| crystal | space group | system | functional | result |
|---|---|---|---|---|
| Zr5Sb3 (100) surface | Pnma, No. 62 | 2 Zr termination above Sb and, on the other side, 2 Sb termination above Zr | r2SCAN meta-GGA | mean surface energy 1.30 J/m²; mean tensile surface stress averaged over directions 1.8 N/m |
| Zn2Si2AsP3 | C2, No. 5 | C_P center, 2b position, fractional coordinates 0, 0.74, 0.5, optimal growth conditions for forming the defect | r²SCAN with HSE06 band edges | formation energy with Fermi level in mid gap 1.52 eV |
| half-Heusler MgCuBi (100) surface | - | a half-occupied layer of Cu termination above MgBi | r2SCAN meta-GGA | outer atoms move out from slab middle (Cu) -0.60 Å |
| cubic Y2O3 | Ia-3 | Al on Y's site next to interstitial H | HSE06 hybrid DFT | binding energy (positive if they attract) (Al_Y(+1) + H_i(+1) → Al_Y–H_i(+2)) 0.38 eV; binding energy (positive if they attract) (Al_Y(0) + H_i(+1) → Al_Y–H_i(+1)) 0.60 eV; binding energy (positive if they attract) (Al_Y(0) + H_i(-1) → Al_Y–H_i(-1)) -0.09 eV |